First-principles data

Compound, Case, Method, Remark, Result
substitutional nitrogen (N_O) with additional hydrogen near the a-SiO2/a-InGaZnO4 heterointerface, "in the amorphous InGaZnO4, 1.3 Å away from interface 1", TASK, one site in one model; a metastable level in HSE06; the glass itself may hold the carrier; the passivant doesn't stay bonded at the defect; includes a wider rearrangement of the stack; an unsure charge correction; the same calculation in HSE06 missed its lab check, +6/+5 trap level above the valence band edge of amorphous InGaZnO4 1.70 eV; +4/+3 trap level above the valence band edge of amorphous InGaZnO4 2.17 eV
an O vacancy with added N near the interface of amorphous Al2O3 on amorphous InGaZnO4, 6.4 Å into the amorphous InGaZnO4 from interface 1, r²SCAN, one site in one model; a metastable level in HSE06; the glass itself may hold the carrier; the passivant doesn't stay bonded at the defect; includes a wider rearrangement of the stack; an unsure charge correction; its depth differs with its charge; the same calculation in HSE06 missed its lab check, +5/+4 trap level above the valence band edge of amorphous InGaZnO4 1.13 eV